DFT results

DFT (PBEsol) gives In at the Al position (site 2 of 7) in WAl4 [Cm] (1 in every 24 substituted) a density of electronic states g(E) within roughly 0.4 eV on either side of the Fermi level of 0.339 states/eV per atom.
vdW-DF3-opt1 gives Mo at the vanadium position in NbVCu2Ge4 [P4mm] (1 in every 4 substituted) a density of electronic states g(E) within roughly 0.4 eV on either side of the Fermi level of 0.335 states/eV per atom.
r2SCAN meta-GGA gives ScCu2Al3 [P6/mmm] a density of electronic states g(E) within roughly 0.4 eV on either side of the Fermi level of 0.288 states/eV per atom.
r2SCAN+SOC gives N at the S position (site 2 of 2) in Ca2Y3S6 [C2/m] (1 in every 18 substituted) a density of electronic states g(E) within roughly 0.4 eV on either side of the Fermi level of 0.193 states/eV per atom.
HSE06+D3(BJ) predicts that SnTiNb2S8 [Cm] has a density of electronic states g(E) within roughly 0.4 eV on either side of the Fermi level of 0.269 states/eV per atom.
HISS gives a neutral Pt vacancy in MgScPt [Pnma] (calculated in a cell of 24 atoms) a density of electronic states g(E) within roughly 0.4 eV on either side of the Fermi level of 0.484 states/eV per atom.
HSE06 hybrid DFT gives a neutral native S interstitial in Y6As5S [C2/m] (calculated in a cell of 36 atoms) a density of electronic states g(E) within roughly 0.4 eV on either side of the Fermi level of 0.108 states/eV per atom.
r2SCAN meta-GGA predicts that a neutral Nb vacancy in Ti3Nb2 [I4/mmm] (calculated in a cell of 25 atoms) has a density of electronic states g(E) within roughly 0.4 eV on either side of the Fermi level of 1.226 states/eV per atom.
DFT-LDA gives Nb5MoN6 [P-31m] a density of electronic states g(E) within roughly 0.4 eV on either side of the Fermi level of 0.342 states/eV per atom.
DFT-LDA predicts that NbO2 [Pnma] has a density of electronic states g(E) within roughly 0.4 eV on either side of the Fermi level of 0.557 states/eV per atom.
rev-vdW-DF2 predicts that Ni at the Au position in CuAuO2 [I4122] (1 in every 8 substituted) has a density of electronic states g(E) within roughly 0.4 eV on either side of the Fermi level of 0.488 states/eV per atom.
r2SCAN meta-GGA predicts that neutral N in an interstitial position in RhCo6Ni2Al3 [Fmmm] (calculated in a cell of 36 atoms) has a density of electronic states g(E) within roughly 0.4 eV on either side of the Fermi level of 0.713 states/eV per atom, a spin polarisation near the Fermi level of -52.69 %, a M_tot per cell of 33.49 Bohr magnetons and a maximum site-projected spin moment of 1.926 Bohr magnetons.